First-principles data

- TaRh₃ (P6₃/mmc), (0001) slab, thickness t = 4.4 Å: hybrid DFT (HSE06) E_vac − EF 4.80 eV